DFT results

We ran r2SCAN on Fe_Ni in Ni2Al3 (P-3m1) and found that its Fe Bader charge is -2.96 e, its magnetic moment on the Fe atom is 1.53 μ_B, its Ω_rel is 2.1 Å³, its shortest Fe-Al interatomic distance is 2.43 Å and its shortest Fe-Ni interatomic distance is 2.74 Å.